Calculated properties

## ScCm₇Mo₆O₃₀ (R3̄, rhombohedral), temperature: 300
Boltzmann equation in r2SCAN+U results
r2SCAN+U average phonon linewidth-to-frequency ratio at 300 K: 3.5 %
κC/(κP + κC) at T = 300 K (r2SCAN+U phonon BTE): 40.17 %